First-principles data

Task: estimate the r²SCAN result for an In atom (bonded to 4 O and 1 H; to 5 O without the defect; 2.13 Å from the defect) at an O vacancy holding two H (charge 0; as two H on metals; the missing O was bonded to 3 In and 1 Zn; nearest metals Zn at 1.9 Å, In at 2.2 Å, In at 2.2 Å, In at 2.3 Å and Ga at 3.1 Å) in amorphous InGaZnO4 (cooled at 3 K/ps) (remark: not checked against measurements; a learned potential made the glass; with the core hole its sign may differ).
Answer: ΔE_B(In 1s, initial state) with respect to the pristine-film In average 0.38 eV and initial-state In 1s core-level binding energy shift relative to the same atom in the defect-free structure 0.40 eV